Computed values

1. bond-breaking step SiH4* → SiH3* + H* on silicon-precovered ruthenium (0001), 11.8 Si nm⁻², 1.02 nm² cell: RPBE//rev-vdW-DF2 (remark: the layer has a lower arrangement that the search missed) apparent activation energy relative to the gas-phase reactant 0.42 eV
2. elementary step MoO2Cl2* → MoO2Cl* + Cl* on Cl-covered Mo(110) with 5.3 preadsorbed Cl atoms per nm², 1.12 nm² cell: optB88-vdW//rev-vdW-DF2 (remark: the same calculation in rev-vdW-DF2 missed its lab check on clean surfaces' barriers; the layer rearranges into a higher form than its reference, and a lower one may exist) apparent activation energy relative to the gas-phase reactant -3.41 eV, TS energy shift, covered minus clean surface, gas-referenced 1.06 eV